We ran r²SCAN+rVV10 on ordered Cs₀.₅Li₀.₅Cl [P4/nmm, tetragonal] and found that its crystal density is 3.16 g cm⁻³, its energy relative to the most stable decomposition products is 3 meV atom⁻¹ and its cohesive energy per atom is 3.49 eV atom⁻¹. We ran r²SCAN+rVV10 on trilayer nickelate La438 and found that its shear modulus G is 71 GPa and its elastic modulus is 184 GPa. When Lu2CdO4 [Fd-3m] is calculated with DFT-HSE06, the formation enthalpy is -2.89 eV atom⁻¹. We ran r²SCAN+rVV10 on La₃CI₅ [P1̄, triclinic] and found that its formation enthalpy is -1.53 eV atom⁻¹. When YMnGa [P6₃/mmc, hexagonal] is calculated with DFT-r2SCAN, the formation enthalpy is -0.46 eV atom⁻¹. We ran DFT-HSE06 on Na₂PtF₄ [P4/mmm, tetragonal] and found that its computed direct gap E_g^dir is 3.09 eV, its crystal density is 5.11 g cm⁻³ and its energy relative to the most stable decomposition products is 119 meV atom⁻¹. We ran DFT-r2SCAN on SrMnAsF [P4/nmm] and found that its net magnetisation per magnetic atom with non-collinear spins allowed is 0.00 μ_B. We ran DFT-r2SCAN on half-Heusler TiPtSn and found that its crystal density is 10.14 g cm⁻³, its energy relative to the most stable decomposition products is -260 meV atom⁻¹ and its cohesive energy per atom is 5.48 eV atom⁻¹. When Rb₂BaOsO₆ [R3̄, rhombohedral] is calculated with DFT-HSE06, the formation enthalpy is -1.54 eV atom⁻¹. We ran DFT-r2SCAN on KGaMo₂O₈ [P3̄, trigonal] and found that its cell volume per atom is 16.0 Å3/atom. When MgNi3B2 [P6222] is calculated with anisotropic Eliashberg theory in PBEsol, the anisotropic Eliashberg T_c is 0.0 K. We ran DFT-HSE06 on Ag2BaPbSe4 [I222] and found that its computed energy band gap is 0.16 eV. We ran HSEsol on GeTe (germanium telluride) [R3̄m, rhombohedral] and found that its formation enthalpy is -0.07 eV atom⁻¹. Experimentally, GeTe (R3m) has a formation enthalpy of -7.8 kcal/mol (298 K). We ran DFT-r2SCAN on V₂BO₄ [Pnma, orthorhombic] and found that its formation enthalpy is -2.57 eV atom⁻¹. When Li₂NiH₆ [Fm3̄m, cubic] is calculated with DFT-r2SCAN, the computed direct gap E_g^dir is 3.52 eV. We ran DFT-r2SCAN on ZnAlO(PO₄) [C2/m, monoclinic] and found that its total magnetic moment per atom is 0.00 Bohr magnetons per atom. We ran r²SCAN+D4 on rhombohedral arsenic triiodide [R3̄, rhombohedral] and found that its computed energy band gap is 2.31 eV. When it is measured, the band gap is 2.31 eV (90 K, indirect, optical absorption). We ran DFT-PBE on IrF₄ (iridium tetrafluoride) [Fdd2, orthorhombic] and found that its maximum on-site magnetic moment is 0.44 μ_B, its magnetic polarization J is 0.17 T, its magnitude of the spin polarisation of the Fermi-level density of states is 100 % and its energetic preference for ferromagnetism over the lowest-lying alternative ordering is 20 meV per magnetic atom. We ran r²SCAN+U on LiCoSO₃F₃ [P1̄, triclinic] and found that its total magnetic moment per atom is 0.00 Bohr magnetons per atom. When RbAuCl₃ [I4/mmm, tetragonal] is calculated with r²SCAN+rVV10, the cell volume per atom is 28.0 Å3/atom. When SnP7 [R-3] is calculated with DFT-r2SCAN, the formation enthalpy is 0.03 eV atom⁻¹. When VO2 [Pca21] is calculated with r²SCAN+U, the crystal density is 4.69 g cm⁻³ and the energy relative to the most stable decomposition products is -16 meV atom⁻¹. Measurements on VO2 (P21/c) find a density of 4.65 g/cm³. We ran DFT-PBE on CaTiN2 [P4/nmm] and found that its computed direct gap E_g^dir is 0.83 eV. We ran DFT-PBEsol on PdTl₅Pb₂ [I4/m, tetragonal] and found that its total magnetic moment per atom is 0.00 Bohr magnetons per atom. We ran DFT-r2SCAN on KPt₂IrS₆ [C2/m, monoclinic] and found that its crystal density is 5.47 g cm⁻³, its energy relative to the most stable decomposition products is -30 meV atom⁻¹ and its cohesive energy per atom is 4.39 eV atom⁻¹. We ran DFT-r2SCAN on GdIr2Si2 [I4/mmm] and found that its crystal density is 11.99 g cm⁻³, its energy relative to the most stable decomposition products is -116 meV atom⁻¹, its cohesive energy per atom is 6.67 eV atom⁻¹ and its N(E_F) is 0.25 per eV per atom. When Sr₃W₂O₉ [R3̄c, rhombohedral] is calculated with r²SCAN+rVV10, the total magnetic moment per atom is 0.00 Bohr magnetons per atom. When Sc₂V₃C₅ [C2/m, monoclinic] is calculated with DFT-PBE, the crystal density is 4.94 g cm⁻³, the energy relative to the most stable decomposition products is 142 meV atom⁻¹, the cohesive energy per atom is 6.76 eV atom⁻¹ and the N(E_F) is 0.34 per eV per atom. We ran DFT-PBE on ThCr2Si2-type LaCo₂P₂ and found that its formation enthalpy is -1.01 eV atom⁻¹. When ordered Na₀.₅Li₀.₅BO₂ [P1̄, triclinic] is calculated with DFT-r2SCAN, the computed energy band gap is 5.68 eV. We ran DFT-r2SCAN on Hf₃Ta₂Ge₃C [C2/m, monoclinic] and found that its cell volume per atom is 16.1 Å3/atom. We ran BEEF-vdW on ThNiSi [I4₁md, tetragonal] and found that its cell volume per atom is 19.6 Å3/atom.